Formula; Space group; Theory; E_f [eV atom⁻¹]
BaRhSbO₆; P312; r²SCAN; -1.67
Y₁₀NiAl₃; P6₃/mmc; r²SCAN; -0.28
LaRu₂RhB₂; Cmmm; r²SCAN; -0.57
C₁₀H₈Cl₄CuN₂; P-1; r²SCAN+rVV10; -0.14
BaGeV2O8; P-3; r²SCAN; -2.59
RbHB₂P₂O₉; P2₁/c; r²SCAN; -2.37
Zr₂Pd₉Ge; P4/mmm; r²SCAN; -0.68
K₄AuBrCl₂; P2/m; r²SCAN+rVV10; -1.67
Rb₄Np₃O₁₀; I4/mmm; r²SCAN+U; -2.79
SrCu2Se2; I4/mmm; r²SCAN; -0.96
LiCa₂LaSe₄; P2/m; r²SCAN+rVV10; -2.13
Ti9ZnBi2; P4/mmm; r²SCAN; -0.11
K₂SmMoO₄(PO₄); Ibca; r²SCAN; -2.75
Sr₃Au₄Al₂; C2/m; r²SCAN; -0.73
Co5Ni4Ir; P1; r²SCAN; 0.00
C₁₄H₁₅BrO; P2₁; r²SCAN+rVV10; -0.10
ZrIr2Pd; P4/mmm; r²SCAN; -0.73
Na₃Sc₃USe₈; R-3m; r²SCAN+rVV10; -1.76
Mg4Ag15In; P4/mmm; r²SCAN; -0.11
Mg14ZnCrO16; Pmmm; r²SCAN+U; -2.86
PtTe5; P2/m; r²SCAN+rVV10; -0.17
ordered Cs₀.₅Rb₀.₅I; P4/mmm; r²SCAN+rVV10; -1.75
Sr₂VO₄; P2₁/c; r²SCAN+U; -2.98
La₅Si₂Te; I4/mcm; r²SCAN; -0.89
Ba₆RhPdAu; P-31c; r²SCAN; -0.42
Ru₂ZrSn; P4/mmm; r²SCAN; -0.58
C₁₂H₁₂FN₅O₃; P-1; r²SCAN+rVV10; -0.33
L10 Ni₂FeGa; -; r²SCAN; -0.24
Cs₂PbAt₂Cl₂; I4/mmm; r²SCAN+rVV10; -1.59
FeNi₃Pd; P-1; r²SCAN; -0.05
LiPbInBr4; P21/m; r²SCAN+rVV10; -1.11
CaGaSi; P-6m2; r²SCAN; -0.53